With CCSD(T)//ωB97X-D3(BJ), we obtain for gaseous Sn(allyl)Me3 (name: (allyl)trimethyltin) (remark: not checked against measurements) an IP_vert of 8.56 eV and an adiabatic ionization energy of 7.73 eV.
With PBE0-D3(BJ)//ωB97X-D3(BJ), we obtain for gaseous Fe(dmbd)(CO)3 (name: tricarbonyl(2,3-dimethylbutadiene)iron) (remark: not checked against measurements; the double hybrid and the other functionals disagree) an IP_vert of 7.83 eV, an adiabatic ionization energy of 7.23 eV, an adiabatic electron affinity (anion optimises to a rearranged structure) of 0.75 eV and an anion VDE (rearranged anion structure) of 2.48 eV.